Calculated properties

* delafossite LaCuO2 (space group R-3m), As substituting for Cu, 1 in 8: AM05 (remark: doubtful: differences from other cells or methods may come from unequal k-meshes, smearings or other settings) largest single-site spin moment (m_max) 0.598 Bohr magnetons
* Cs6OTe2 (space group Fm-3m), As on the Te site, doped with 25% arsenic: BEEF-vdW (remark: doubtful: differences from other cells or methods may come from unequal k-meshes, smearings or other settings) largest single-site spin moment (m_max) 0.343 Bohr magnetons
* Ta2VO6 (space group C2/m): LDA largest single-site spin moment (m_max) 2.544 Bohr magnetons
* CaNi2O5 (space group Pmmn): HSE06 largest single-site spin moment (m_max) 0.851 Bohr magnetons
* H2MnAsO5 (space group C2/c): SCAN+rVV10 (remark: not the ground state) largest single-site spin moment (m_max) 3.685 Bohr magnetons
* FeBiO4 (space group I41md), (110) surface, 4.8 Å film: HSE06 largest single-site spin moment (m_max) 2.511 Bohr magnetons
* LiNd2O3H (space group Immm): PBEsol largest single-site spin moment (m_max) 2.876 Bohr magnetons
* NiF3 (space group R-3), (11-20) facet, 9.6 Å thick layer: r2SCAN largest single-site spin moment (m_max) 1.045 Bohr magnetons
* RbCrVCl6, slab cut parallel to the (11-20) plane, ≈9 Å thick, Cl → I substitution at the outermost Cl sites: HSE12s largest single-site spin moment (m_max) 3.744 Bohr magnetons
* GdTl9Te6 (space group I4/m): PBEsol largest single-site spin moment (m_max) 6.923 Bohr magnetons
* Rb2Mn3S4 (space group Ibam): PBEsol (remark: not the ground state; doubtful: it relaxed to a cell whose proportions differ from the given one's by over 8%) largest single-site spin moment (m_max) 4.230 Bohr magnetons
* rhombohedral BiFeO3: MGGAC largest single-site spin moment (m_max) 4.058 Bohr magnetons; vs lab value: ordered moment = 3.7 μB (perovskite, for Fe, neutron diffraction)
* VNbO4 (space group P-42_1m): r2SCAN largest single-site spin moment (m_max) 1.799 Bohr magnetons
* Rb2MnHgCl6 (space group Fm-3m), (100) facet, 7.2 Å thick layer: LDA (remark: not the ground state; doubtful: the run may have ended in a false, metastable or unconverged electronic or spin state) largest single-site spin moment (m_max) 2.943 Bohr magnetons
* Mg2ZnNiF8 (space group P-1): LDA largest single-site spin moment (m_max) 1.636 Bohr magnetons
* Rb2CoSe2 (space group Ibam): r2SCAN+rVV10 (remark: not the ground state) largest single-site spin moment (m_max) 2.479 Bohr magnetons